Calculated properties

Q: What does TASK give for interstitial Si near the interface of SiO2 on Si3N4 (1.8 Å into the amorphous SiO2 from interface 1, bonded to 1 N + 2 O + 1 Si at charge +2, bonded to 2 O + 2 Si at charge 0) (remark: one site in one model; a metastable level in HSE06; includes a wider rearrangement of the stack; the defect moves or rebonds away from this site; the same calculation in HSE06 missed its lab check)?
A: The transition level above valence band of amorphous Si3N4 (+1/0) is 0.40 eV.

Q: What does hybrid DFT (HSE06) give for lanthanum-site bismuth in hexagonal La2O3 [P-3m1] (charge +1, spin 1/2, about C3v symmetry, nucleus: O with 5 La at 2.53 to 2.77 Å, 3.15 Å from the atom with the most spin, mean of 3 alike) (remark: this charge is never the stable one)?
A: The principal ¹⁷O hyperfine value (smallest in size) is 0.20 MHz, the principal ¹⁷O hyperfine value (middle in size) is 0.40 MHz, the principal ¹⁷O hyperfine value (largest in size) is -27.5 MHz and the core-polarization part of the isotropic ¹⁷O hyperfine coupling is 8.02 MHz.

Q: What does PBE0-D3(BJ) on r2SCAN+rVV10 geometries give for the reaction Nb-O + CH3OH → Nb-OCH3 + H-O of one molecule with one Nb-O bond in a-Nb2O5 (averaged over 3 representative bonds) (remark: the same calculation in r2SCAN+rVV10 missed its lab check on reaction energies; a learned potential made the glass; the search is unsure in glasses with a metal; at some sites the attacked bond doesn't fully break; the search may have missed a lower form; at some sites it includes a lasting rearrangement of the glass)?
A: The reaction energy (from the free gas and the empty glass, negative if favourable) is 0.46 eV.

Task: estimate the DFT (PBEsol) result for a single Y adatom on Ta(110) (remark: the same calculation in r2SCAN+rVV10 missed its lab check on metal adatoms).
Answer: adsorption energy from the free atom (negative if bound) -5.199 eV

Q: What does LAK on r2SCAN geometries give for a Ga atom (bonded to 4 O at 1.82 to 1.91 Å) in amorphous Ga-Zn oxide (Ga:Zn = 2:1) (defect-free, quenched sample 5) (remark: such values missed their lab check; a learned potential made the glass)?
A: The quadrupole coupling C_Q of ⁷¹Ga is 21.7 MHz.

Task: estimate the DFT (r2SCAN) result for cleavage fracture on a (111) plane decorated with In_Si substitutional defects in CoSi2 [Fm-3m] (C1 fluorite type, In density 2.05 nm⁻² (1/4 planar primitive cells), cell kept neutral, split between atomic planes 1.53 Å apart, Si as the outermost layer on each side) (remark: not checked against measurements).
Answer: change in the rigid work of separation per In atom (from the pure crystal's) -1.05 eV, peak traction (in rigid separation) 26.6 GPa and relative change in the peak traction (from the pure crystal's) -13.5 %

Q: What does optB88-vdW//rev-vdW-DF2 give for Co(acac)2 adsorbed on Co/Si-terminated CoSi(100) precovered with 1.9 acac per nm² (1.56 nm² cell, acac: acetylacetonate) (remark: the same calculation in rev-vdW-DF2 missed its lab check on clean surfaces)?
A: The adsorption energy (negative if bound) is -1.31 eV.

Q: What does LDA on r2SCAN+rVV10 geometries give for a slab model of the orthorhombic Pca21 ZrO2 (001) surface (free-standing, 6 cation layers) (P_s along c, 1×2 surface mesh, O²⁻ added to and removed from the positive and negative faces respectively, 1 each per 53 Å² cell) (remark: not checked against measurements; it may have no barrier to the lower form; rough, as the bare film leaves this phase; only metastable)?
A: The energy change from the bare film (per pair of charges put on the faces, negative if favorable) is 2.276 eV.

Q: What does ωB97M-V/C-PCM//B3LYP-D4 with no outer waters give for [Ge(OH)6]2- + C7H6O3 = [Ge(C7H4O3)(OH)4]2- + 2 H2O (aqueous) (ligand, in any protonation state: salicylate) (remark: not checked against measurements, and ωB97M-V/SMD's mean absolute error on binding constants is 9.3 log units)?
A: The log10 of the equilibrium constant at 25 °C is 16.0.

Q: What does RPBE//r2SCAN+rVV10 give for bare Mo(100) following bromine adsorption, 1.3 × 10¹⁴ cm⁻² Br added (0.79 nm² supercell) (remark: a rebuilt layer, which a real surface needn't reach; r2SCAN+rVV10 missed its lab check on level shifts; r2SCAN+rVV10's magnetism here may be an artefact)?
A: The work function is 3.89 eV and the change in work function from the unmodified surface is -0.02 eV.

Q: What does a mean-field microkinetic model on r2SCAN+rVV10//rev-vdW-DF2 (worse than guessing on published processes) give for thermal atomic layer deposition of NiSi on NiSi(010) (Ni/Si-terminated, axes b < a < c), first dose Ni(PF3)4, second dose SiH3CH3 (doses: 10 Pa for 2 s then 100 Pa for 10 s, with 5 s purges) (remark: this model missed its lab check; saturation is unsure, as dense layers rebuild the surface; no growth of NiSi, with solid C favoured; that may be false, as this functional puts deposition too far uphill)?
A: The net Ni growth per cycle (200 °C) is 0.00 atoms/nm², the net Si growth per cycle (200 °C) is 0.00 atoms/nm², the net Ni growth per cycle (300 °C) is 0.00 atoms/nm², the net Si growth per cycle (300 °C) is 0.00 atoms/nm², the net Ni growth per cycle (400 °C) is 0.00 atoms/nm² and the net Si growth per cycle (400 °C) is 0.00 atoms/nm².

Q: What does hybrid DFT (HSE06) give for the lutetium-niobium pair (Lu_Hf–Nb_Hf) in monoclinic HfO2 [P21/c] (most stable configuration of each charge state) (remark: not checked against measurements)?
A: The relaxation volume (charge -1, Fermi level at the valence band top) is 3.6 Å³ and the relaxation volume (charge -1, Fermi level at the conduction band bottom) is 3.6 Å³.

Q: What does HSE06-D3(BJ)//r2SCAN+rVV10 with a ωB97M-V cluster correction give for the etch step (*Ge)SiH2F + HF(g) → *GeH + SiH2F2(g) (HF breaking the last Si-Ge back bond) on Ge(111) surface with each topmost Ge atom bonded to one H atom (cell area 1.25 nm²) (remark: r2SCAN+rVV10 missed its lab check on barriers)?
A: The activation barrier (from the adsorbed state) is 1.53 eV, the transition-state energy (relative to the separated reactants) is 1.26 eV and the reverse barrier (from the adsorbed products) is 2.54 eV.

Task: estimate the DD-PBE0 on HSE06 geometries result for B on Ga's site next to Zn on Ga's site in wurtzite GaN [P63mc] (charge 0, spin 1/2, about C1 symmetry, nucleus: Zn with 4 N at 2.01 to 2.14 Å, part of the defect, 3.83 Å from the atom with the most spin) (remark: the isotropic part lacks core polarization).
Answer: isotropic ⁶⁷Zn hyperfine coupling a -0.49 MHz and axial ⁶⁷Zn hyperfine coupling b (A∥ = a + 2b) 0.08 MHz

Task: estimate the DFT (r2SCAN) result for diffusion of the interstitial F along the Σ5 (310)[001] symmetric tilt grain boundary in L12 Al3Sc (remark: not checked against measurements; may depend on the cell's width).
Answer: migration barrier (along [001]) 0.83 eV, migration barrier in the easiest direction minus the bulk's 0.24 eV and migration barrier in the easiest direction minus the bulk's, plus the segregation energy -1.21 eV

Q: What does DFT (r2SCAN) give for a Zn atom (bonded to 4 O; 3.27 Å from the defect) at an O vacancy (charge +2; the missing O was bonded to 4 Zn; nearest metals Zn at 1.8 Å, Zn at 1.9 Å, Zn at 2.0 Å, Zn at 2.1 Å and Zn at 3.0 Å) in amorphous indium zinc oxide with an atomic In:Zn ratio of 1:3 (remark: such values missed their lab check; a learned potential made the glass; the sign means little, as η is near 1)?
A: The quadrupole coupling C_Q of ⁶⁷Zn is -8.6 MHz and the field-gradient asymmetry η is 0.91.

Task: estimate the harmonic transition-state theory on RPBE//rev-vdW-DF2 result for the reaction Si3H8* + Br* → SiH3SiH2SiH2* + HBr* on Si/Ti-terminated C54-TiSi2(131) (axes a < b < c) (remark: the saddle has no imaginary mode on a rigid slab; close to its periodic image, so may depend on the cell's size).
Answer: log10 of the forward rate constant in s⁻¹ (200 °C, per site at unit coverages) -9.2, log10 of the forward rate constant in s⁻¹ (300 °C, per site at unit coverages) -5.3 and log10 of the forward rate constant in s⁻¹ (400 °C, per site at unit coverages) -2.5

Task: estimate the r2SCAN with semicore states result for a Zn atom (bonded to 5 O at 1.96 to 2.25 Å) in amorphous phase of InGaZnO4 (3 K/ps quench) (non-defective cell, melt-quench realization 6) (remark: such values missed their lab check; a learned potential made the glass).
Answer: quadrupole coupling C_Q of ⁶⁷Zn 12.0 MHz

Task: estimate the PBE0-D3(BJ)/SMD//B3LYP-D4 with no outer waters result for the formation of [RuO2(H2PO4)(OH)(H2O)] and H2O from [RuO(OH)4] and H3PO4 in aqueous solution (ligand, in any protonation state: phosphate) (remark: not checked against measurements, and ωB97M-V/SMD's mean absolute error on binding constants is 9.3 log units; a closed shell was kept, though an open one is lower).
Answer: log10 of the equilibrium constant at 25 °C -2.2

Task: estimate the r2SCAN-D4//ωB97X-D3(BJ) result for the gas-phase silylation VCl4 + SiH2Cl2 → V(SiHCl2)Cl3 + HCl (remark: not checked against measurements).
Answer: reaction enthalpy at 298 K 121.5 kJ/mol

Q: What does DLPNO-CCSD(T)/CBS//B3LYP-D4 plus ωB97M-V/SMD solvation give for the reaction of H3PO4 with HfF3(NH2) in water to give NH3 and P(O)(OH)2(OHfF3) (solutes in molecular (undissociated) form, 1 M in pure water, implicit solvation only) (remark: checked against only a few measurements)?
A: The Gibbs energy of reaction at 25 °C is -84.9 kJ/mol.

Q: What does LAK on r2SCAN geometries give for an O atom (neighbours In at 2.15 Å (which has 6 O), In at 2.17 Å (4 O), In at 2.18 Å (6 O), In at 2.24 Å (5 O); 2.6 Å from the defect) at an O vacancy with one H 2.1 Å away (charge -1; as H on metal; the missing O was bonded to 3 In; the metals nearest to the vacant site are In at 1.6 Å, In at 1.8 Å, In at 2.1 Å, In at 3.6 Å and In at 3.8 Å) in amorphous In2O3 (remark: such values missed their lab check; a learned potential made the glass; it may ionize in a larger cell; metals trap two of the electrons, and in HSE06 such forms are almost never as stable as charge +1)?
A: The quadrupole coupling C_Q of ¹⁷O is 2.08 MHz and the field-gradient asymmetry η is 0.64.

Task: estimate the DFT (r2SCAN) result for phosphorus in an interstitial position in IrSi [Pnma] (ground-state site, kick-out geometry with P on the Si site, P neighbors: 6 Ir and 2 Si, matrix Si shifted off-lattice).
Answer: Bader charge of P 0.10 e and Bader volume of P 12.0 Å³

Task: estimate the r2SCAN+rVV10 result for antipolar orthorhombic (Pbca) HfO2 co-doped with 6.25 cat.% Sr and 6.25 cat.% W (zero pressure, one Hf28Sr2W2O64 SQS).
Answer: effective coordination number of O 3.3 and mean bond length of O 2.119 Å